DFT results

water-induced Si–Ge bond scission in aqueous SiH(GeH3)(OH)-GeH3 (a molecular model of SiGe), 3 further explicit waters, in pure water, direct path with no adduct by r2SCAN-D4/SMD//B3LYP-D4 (remark: this method missed its lab check) => ΔG_RC relative to isolated reactants (T = 25 °C) 8.0 kJ mol⁻¹, relative free energy of the first TS at 25 °C (Si–O formation, Si–Ge rupture and H transfer, separated reactants taken as zero) 77.9 kJ mol⁻¹, free energy at 25 °C of the bond-cleaved intermediate with a new group on the centre, relative to the isolated reactants 56.5 kJ mol⁻¹, ΔG(separated reactants → product complex) at 25 °C -65.6 kJ mol⁻¹
the aqueous cleavage of the In-O bond of In(OH)2(H2O)-OSi(OH)3 (a cluster model of a silicate of In) by HF, 3 further explicit waters, etchant at 1 mol/L, a path on which the metal first binds the new group by PBE0-D3(BJ)/SMD//B3LYP-D4 (remark: this method missed its lab check; includes the metal's uptake of water; the metal may hold too few waters; forms with a further bridge, which can be much lower, were left out) => ΔG_RC relative to isolated reactants (T = 25 °C) -39.2 kJ mol⁻¹, Gibbs free energy of the first transition state (In-F bond formation) relative to the separated reactants at 25 °C -15.1 kJ mol⁻¹, ΔG of the first intermediate (bond unbroken, new non-aqua ligand on the metal) vs. separated reactants at 25 °C -44.3 kJ mol⁻¹, Gibbs free energy of TS2 (2 H transfers) relative to the separated reactants at 25 °C -23.9 kJ mol⁻¹, G_rel of intermediate 2 after coordination of a new non-water ligand to the metal and before bond cleavage (25 °C, reference: separated reactants) -29.1 kJ mol⁻¹, G(TS3, In-O breaking) − ΣG(isolated reactants) at 25 °C -16.3 kJ mol⁻¹
aqueous cleavage of the Si-Si bond of SiH(OSiH3)(SiH3)-SiH3 (a cluster model of silicon's native oxide) by HF, 3 further explicit waters, etchant at 1 mol/L, associative path by ωB97M-V/C-PCM//B3LYP-D4 (remark: this method missed its lab check) => ΔG_RC relative to isolated reactants (T = 25 °C) 35.2 kJ mol⁻¹, free energy of activation from the separated reactants to the first transition state at 25 °C (Si–F bond formation with 2 hydrogen transfers) 63.2 kJ mol⁻¹, G(adduct intermediate) − G(separated reactants) at 25 °C 57.3 kJ mol⁻¹, ΔG(25 °C) for separated reactants → TS2 (2 H transfers accompanying Si–Si cleavage) 99.0 kJ mol⁻¹, ΔG(separated reactants → product complex) at 25 °C -82.8 kJ mol⁻¹
Si-O bond-breaking step in wet etching of low-k SiCOH (modeled by the Si(CH3)(OH)2-OSi(OH)3 cluster) by HF in water, 3 further explicit waters, etchant at 1 mol/L, associative path by LC-ωPBE-D3(BJ)/SMD//B3LYP-D4 (remark: this method missed its lab check) => ΔG_RC relative to isolated reactants (T = 25 °C) 16.8 kJ mol⁻¹, Gibbs free energy of the first transition state (Si-F bond formation) relative to the separated reactants at 25 °C 76.5 kJ mol⁻¹, G(adduct intermediate) − G(separated reactants) at 25 °C 55.6 kJ mol⁻¹, relative Gibbs energy of TS2 (Si-O cleavage and H transfer, 25 °C, separated reactants = 0) 57.6 kJ mol⁻¹, ΔG(separated reactants → product complex) at 25 °C 14.2 kJ mol⁻¹
HF2⁻ attack on a GeH(GeH3)(SiH3)-SiH3 cluster representing SiGe with Ge–Si bond rupture in aqueous medium, 3 further explicit waters, etchant at 1 mol/L, direct path with no adduct by ωB97M-V/SMD//B3LYP-D4 (remark: this method missed its lab check) => ΔG_RC relative to isolated reactants (T = 25 °C) 28.3 kJ mol⁻¹, Gibbs energy of the transition state relative to the separated reactants (Si-F forms, Ge-F forms, Ge-Si breaks and H transfer, 25 °C) 167.4 kJ/mol, ΔG(separated reactants → product complex) at 25 °C 25.5 kJ mol⁻¹
F⁻ attack on Si(OH)2F-H in water with cleavage of the Si–H bond, 3 further explicit waters, etchant at 1 mol/L, associative path by r2SCAN-D4/SMD//B3LYP-D4 (remark: this method missed its lab check) => ΔG_RC relative to isolated reactants (T = 25 °C) -0.6 kJ mol⁻¹, Gibbs free energy of the first transition state (Si-F bond formation) relative to the separated reactants at 25 °C 11.4 kJ mol⁻¹, Gibbs free energy of the first intermediate (adduct) relative to the separated reactants at 25 °C -3.3 kJ mol⁻¹, Gibbs free energy of TS2 (Si–H bond cleavage) relative to the separated reactants at 25 °C 56.9 kJ mol⁻¹, ΔG of the second intermediate vs. separated reactants (bond broken, new group bound to the center, 25 °C) 39.3 kJ mol⁻¹, ΔG‡ of TS3 (step with 2 H transfers) with respect to the separated reactants at 25 °C 34.1 kJ mol⁻¹
aqueous cleavage of the Si-H bond of SiH(SiH3)2-H (a cluster model of silicon) by two HF, 3 further explicit waters, etchant at 1 mol/L, its parts already together, associative path by DLPNO-CCSD(T)/CBS//B3LYP-D4 plus ωB97M-V/SMD solvation (remark: this method missed its lab check) => ΔG_RC relative to isolated reactants (T = 25 °C) 34.7 kJ mol⁻¹, free energy of activation from the separated reactants to the first transition state at 25 °C (Si–F bond formation with 4 hydrogen transfers) 108.6 kJ mol⁻¹, G(adduct intermediate) − G(separated reactants) at 25 °C 106.9 kJ mol⁻¹, ΔG(separated reactants → product complex) at 25 °C -23.6 kJ mol⁻¹
the aqueous oxidation of the Ge-Sn bond of Ge(OH)3-SnH3 (a cluster model of GeSn) by peracetic acid, 3 further explicit waters, etchant at 1 mol/L, multistep oxidation by LC-ωPBE-D3(BJ)/SMD//B3LYP-D4 (remark: this method missed its lab check) => ΔG_RC relative to isolated reactants (T = 25 °C) 19.9 kJ mol⁻¹, Gibbs energy of the first transition state relative to the separated reactants (Sn-O forms and Ge-Sn breaks, 25 °C) 111.1 kJ/mol, G_INT − ΣG(isolated reactants) at 25 °C for the bond-broken intermediate with the vacated site unoccupied 91.9 kJ mol⁻¹, Gibbs energy of the second transition state relative to the separated reactants (Ge-O forms, O-O breaks and H transfer, 25 °C) 133.2 kJ/mol, ΔG(separated reactants → product complex) at 25 °C -353.8 kJ mol⁻¹
F⁻-mediated aqueous Si–N bond hydrolysis in the SiF3-N(SiH3)2 cluster model of SiN_x, 3 further explicit waters, etchant at 1 mol/L, associative path by ωB97M-V/SMD//B3LYP-D4 (remark: this method missed its lab check) => ΔG_RC relative to isolated reactants (T = 25 °C) 35.7 kJ mol⁻¹, Gibbs free energy of the first intermediate (adduct) relative to the separated reactants at 25 °C -35.2 kJ mol⁻¹, Gibbs energy of the Si–O bond-forming transition state (TS2) at 25 °C measured from the reactants at infinite separation -17.5 kJ mol⁻¹, ΔG of the second intermediate vs. separated reactants (adduct, 25 °C) -24.9 kJ mol⁻¹, free energy of adduct intermediate IM3 with respect to the isolated reactants at 25 °C 18.7 kJ mol⁻¹, G_TS4 − ΣG(isolated reactants) at 25 °C (cleavage of the Si–F bond and transfer of H) 28.6 kJ mol⁻¹
Sn(OH)3-NHSn(OH)3 + HF2⁻ reaction in water (Sn–N cleavage, cluster model of an oxidized Sn nitride surface), 3 further explicit waters, etchant at 1 mol/L, a path on which the metal first binds the new group by PBE0-D3(BJ)/SMD//B3LYP-D4 (remark: this method missed its lab check; includes the metal's uptake of water; the metal may hold too few waters; forms with a further bridge, which can be much lower, were left out) => ΔG_RC relative to isolated reactants (T = 25 °C) -91.4 kJ mol⁻¹, ΔG_TS1 referenced to the separate reactants (Sn–F bond making and H transfer, T = 25 °C) -70.2 kJ mol⁻¹, ΔG of the first intermediate (bond unbroken, new non-aqua ligand on the metal) vs. separated reactants at 25 °C -115.1 kJ mol⁻¹, ΔG(TS2, Sn–F formation + H transfer) vs. separated reactants at 25 °C -64.7 kJ mol⁻¹, G_rel of intermediate 2 after coordination of a new non-water ligand to the metal and before bond cleavage (25 °C, reference: separated reactants) -118.9 kJ mol⁻¹, G(TS3, Sn-N breaking) − ΣG(isolated reactants) at 25 °C -60.9 kJ mol⁻¹
aqueous-phase Ge–H bond breaking induced by OH⁻ in the Ge(SiH3)(OH)2–H cluster representing SiGe, 3 further explicit waters, etchant at 1 mol/L, associative path by r2SCAN-D4/SMD//B3LYP-D4 (remark: this method missed its lab check) => ΔG_RC relative to isolated reactants (T = 25 °C) 5.4 kJ mol⁻¹, ΔG_TS1 referenced to the separate reactants (Ge–O bond making and H transfer, T = 25 °C) 19.1 kJ mol⁻¹, Gibbs free energy of the first intermediate (adduct) relative to the separated reactants at 25 °C 17.2 kJ mol⁻¹, Gibbs free energy of TS2 (Ge–H bond cleavage) relative to the separated reactants at 25 °C 75.3 kJ mol⁻¹, ΔG of the second intermediate vs. separated reactants (bond broken, new group bound to the center, 25 °C) 66.9 kJ mol⁻¹, Gibbs free energy change at 25 °C from the isolated reactants to the third transition state (transfer of hydrogen) 65.7 kJ mol⁻¹
acidic Sn–O hydrolysis (cluster: Sn(OH)3-OSn(OH)3, model for: SnO2, etchant: aq. H3O⁺), no further explicit waters, etchant at 1 mol/L, hydrolysis by r2SCAN-D4/SMD//B3LYP-D4 (remark: this method missed its lab check; includes the metal's uptake of water; the metal may hold too few waters; with so few waters the separated reactants lie too high, so the etchant seems too reactive; forms with a further bridge, which can be much lower, were left out) => ΔG_RC relative to isolated reactants (T = 25 °C) -63.0 kJ mol⁻¹, Gibbs energy of the transition state relative to the separated reactants (Sn-O breaks and H transfer, 25 °C) -15.3 kJ/mol, ΔG(separated reactants → product complex) at 25 °C -20.9 kJ mol⁻¹
aqueous Si–N bond hydrolysis in the silicon nitride model cluster Si(NHSiH3)2(NH2)-NH2 with assistance from H2PO4⁻, 3 further explicit waters, etchant at 1 mol/L, associative path by r2SCAN-D4/SMD//B3LYP-D4 (remark: this method missed its lab check) => ΔG_RC relative to isolated reactants (T = 25 °C) 13.3 kJ mol⁻¹, Gibbs free energy of the first transition state (Si-O bond formation) relative to the separated reactants at 25 °C 32.7 kJ mol⁻¹, Gibbs free energy of the first intermediate (adduct) relative to the separated reactants at 25 °C -15.4 kJ mol⁻¹, relative Gibbs energy of TS2 (hydrogen transfer, 25 °C, separated reactants as zero) 27.6 kJ mol⁻¹, ΔG of the second intermediate vs. separated reactants (adduct, 25 °C) -31.5 kJ mol⁻¹, Gibbs free energy of TS3 (Si-O bond formation) relative to the separated reactants at 25 °C 12.9 kJ mol⁻¹
HF attack on Si(OH)3-H with Si–H cleavage in water, 3 further explicit waters, etchant at 1 mol/L, associative path by PBE0-D3(BJ)/SMD//B3LYP-D4 (remark: this method missed its lab check) => ΔG_RC relative to isolated reactants (T = 25 °C) 10.6 kJ mol⁻¹, free energy of activation from the separated reactants to the first transition state at 25 °C (Si–F bond formation with 2 hydrogen transfers) 48.9 kJ mol⁻¹, G(adduct intermediate) − G(separated reactants) at 25 °C 47.8 kJ mol⁻¹, free energy of the second transition state (Si–H bond breaking and hydrogen transfer) with respect to the isolated reactants at 25 °C 65.7 kJ mol⁻¹, ΔG(separated reactants → product complex) at 25 °C -83.4 kJ mol⁻¹
the aqueous cleavage of the In-O bond of In(OH)2(H2O)-OGa(OH)2(H2O) (a cluster model of an oxide of In, Ga, Zn or Sn, such as IGZO or ITO) by HF2⁻, 3 further explicit waters, etchant at 1 mol/L, a path on which the metal first binds the new group by PBE0-D3(BJ)/SMD//B3LYP-D4 (remark: this method missed its lab check; includes the metal's uptake of water; the metal may hold too few waters; forms with a further bridge, which can be much lower, were left out) => ΔG_RC relative to isolated reactants (T = 25 °C) -48.2 kJ mol⁻¹, Gibbs free energy change from the isolated reactants to the first transition state, where the indium–fluorine bond forms and the indium–oxygen bond breaks, at 25 °C -13.3 kJ mol⁻¹, ΔG of the first intermediate (bond unbroken, new non-aqua ligand on the metal) vs. separated reactants at 25 °C -60.8 kJ mol⁻¹, Gibbs energy of the In–F bond-forming transition state (TS2) at 25 °C measured from the reactants at infinite separation -29.1 kJ mol⁻¹, G_rel of intermediate 2 after coordination of a new non-water ligand to the metal and before bond cleavage (25 °C, reference: separated reactants) -65.1 kJ mol⁻¹, G(TS3, In-O breaking) − ΣG(isolated reactants) at 25 °C -28.5 kJ mol⁻¹
breaking of the Ti-O bond in a cluster model of TiO2, Ti(OH)3-OTi(OH)3, on reaction with HBr in the aqueous phase, 3 further explicit waters, etchant at 1 mol/L, its parts already together, a path on which the metal first binds the new group by LC-ωPBE-D3(BJ)/SMD//B3LYP-D4 (remark: this method missed its lab check; includes the metal's uptake of water; the metal may hold too few waters; forms with a further bridge, which can be much lower, were left out) => ΔG_RC relative to isolated reactants (T = 25 °C) -20.4 kJ mol⁻¹, ΔG_TS1 referenced to the separate reactants (Ti–Br bond making and H transfer, T = 25 °C) 31.1 kJ mol⁻¹, Gibbs energy with respect to the infinitely separated reactants of the intermediate with the bond intact and a new group other than water coordinated to the metal at 25 °C 7.7 kJ mol⁻¹, Gibbs free energy of TS2 (Ti–O bond cleavage) relative to the separated reactants at 25 °C 24.0 kJ mol⁻¹, ΔG(separated reactants → product complex) at 25 °C 17.0 kJ mol⁻¹